Computed values

Compound, Symmetry, Theory, Result
orthorhombic CaZn7Al5, Imm2, DFT (r2SCAN), principal component of the electric field gradient at the calcium site 1.15 ×10²¹ V/m²; asymmetry parameter of the electric field gradient at Ca 0.65; magnitude of e²qQ/h at the Ca site 1.14 MHz; highest zero-field quadrupole resonance frequency of the Ca nuclei 0.233 MHz
sodalite-type zinc oxide, -, r2SCAN shifted to the HSE06 gap, 589 nm absorption coefficient due to k-conserving transitions 0.00 per μm; ideal solar conversion efficiency of a 0.5 micron thick PV cell without phonon-assisted absorption 8.7 %